Simulation summary

When a-ZrO2-HfO2-Al2O3 (29.8 mol% HfO2 and 10.5 mol% Al2O3, balance ZrO2) is calculated with r2SCAN+rVV10 (remark: a learned potential made the glass; this method failed its lab check; its conductivities tend to be low), the Allen-Feldman thermal conductivity (100 K) is 0.438 W/(m K), the Allen-Feldman thermal conductivity (150 K) is 0.631 W/(m K), the Allen-Feldman thermal conductivity (200 K) is 0.775 W/(m K), the Allen-Feldman thermal conductivity (250 K) is 0.880 W/(m K), the Allen-Feldman thermal conductivity (400 K) is 1.05 W/(m K) and the Allen-Feldman thermal conductivity (500 K) is 1.10 W/(m K).